Computed values

| Crystal | Symmetry | Case | Method | Remark | Lowest energy change on exchanging the positions of two dissimilar atoms [eV] |
|---|---|---|---|---|---|
| TaCu3Po3Se | R3m | elements: metals | DFT-r2SCAN | another defect is cheaper | 2.79 |
| CaAl2Si2-type BaCd2As2 | P-3m1 | elements: metals | r2SCAN+rVV10 | - | 3.24 |
| cubic TiIr₇ | Fm3̄m, #225 | elements: metals | DFT-r2SCAN | - | 0.88 |
| D019 yttrium trialuminide | P6₃/mmc, #194 | elements: metals | DFT (LDA) | - | 3.14 |
| hexagonal Zr₂N₂Te | P6₃/mmc, #194 | elements: metals | DFT-r2SCAN | - | 9.50 |
| YGeTe3 | P-31m | elements: metals | DFT-r2SCAN | - | 2.05 |
| half-Heusler ZrNiSn | F-43m | elements: metals | DFT-r2SCAN | another defect is cheaper | 5.26 |
| tetragonal HfCoAuZn | I4̄m2, #119 | elements: metals | DFT-r2SCAN | - | -0.01 |
| rhodonite (manganese metasilicate) | - | - | r2SCAN+U | - | 1.22 |
| tetragonal AuGaO₂ | P4₂/mmc, #131 | - | DFT-r2SCAN | - | 3.56 |
| monoclinic Y₃BiO₃ | C2/m, #12 | elements: metals | DFT-r2SCAN | - | 5.80 |
| monoclinic Sr₂₉La₂O₃₂ | C2/m, #12 | elements: metals | DFT-r2SCAN | - | 0.13 |